Computed values

[r²SCAN molecular dynamics] rearranged form of bare monoclinic HfO2(001), then modified (O replaced by 2 F: 11.4 per nm²), recoil ejection of HfF4 from the surface, kick along the outward normal to the group HfF4 as a whole with ligands that it shared with its neighbours, which has 2 Hf-O, 1 Hf-F and 4 F-Hf bonds to the surface and whose Hf lies 1.22 Å below the highest atom, 1.06 nm² cell at 0 K, one trajectory after a recoil of 19.1 eV (remark: may be off, as the trajectory didn't conserve energy well): restoring force on the HfF4 group at t = 134.59 fs = 2.53 eV/Å, restoring force on the HfF4 group at t = 164.08 fs = 1.84 eV/Å, restoring force on the HfF4 group at t = 195.78 fs = 1.51 eV/Å, restoring force on the HfF4 group at t = 235.88 fs = 0.23 eV/Å, restoring force on the HfF4 group at t = 275.18 fs = 0.43 eV/Å, restoring force on the HfF4 group at t = 316.13 fs = 0.50 eV/Å